Computed values

Crystal; System; Method; Remark; Result
reaction dmbd* → CH3C(CH2)C(CH2)CH2* + H* on Al-terminated RuAl(100); dmbd: 2,3-dimethylbutadiene; harmonic transition-state theory on rev-vdW-DF2; this method missed its lab check on barriers; "log10 of the forward rate constant in s⁻¹ at 200 °C -0.1; log10 of the forward rate constant in s⁻¹ at 300 °C 2.1; log10 of the forward rate constant in s⁻¹ at 400 °C 3.7; log₁₀(k_−1/s⁻¹), reverse step, per site with θ = 1 for each reacting adsorbate, T = 300 °C 4.4; log10 of the reactive sticking coefficient at 300 °C 0.0"
the reaction SiF3* → SiF2* + F* on Ru(0001); -; harmonic transition-state theory on rev-vdW-DF2; this method missed its lab check on barriers; "log10 of the forward rate constant in s⁻¹ at 200 °C 1.6; log10 of the forward rate constant in s⁻¹ at 300 °C 3.6; log10 of the forward rate constant in s⁻¹ at 400 °C 5.0; log₁₀(k_−1/s⁻¹), reverse step, per site with θ = 1 for each reacting adsorbate, T = 300 °C 9.2"
splitting of CHOH* into CH* + OH* on the mixed cobalt/silicon-terminated CoSi(100) surface; -; harmonic transition-state theory on optB88-vdW//rev-vdW-DF2; the same calculation in rev-vdW-DF2 missed its lab check on barriers; "log10 of the forward rate constant in s⁻¹ at 200 °C 5.5; log10 of the forward rate constant in s⁻¹ at 300 °C 6.8; log10 of the forward rate constant in s⁻¹ at 400 °C 7.7; log₁₀(k_−1/s⁻¹), reverse step, per site with θ = 1 for each reacting adsorbate, T = 300 °C -2.7"
SiFI3* → SiFI2* + I* step on the Si-terminated RhSi(011) slab (MnP prototype, axes b < a < c); -; harmonic transition-state theory on RPBE//rev-vdW-DF2; "no saddle, as the path falls straight to the products; the reactant is unbound in this method, so this means little"; "log10 of the forward rate constant in s⁻¹ at 200 °C 12.5; log10 of the forward rate constant in s⁻¹ at 300 °C 12.5; log10 of the forward rate constant in s⁻¹ at 400 °C 12.6"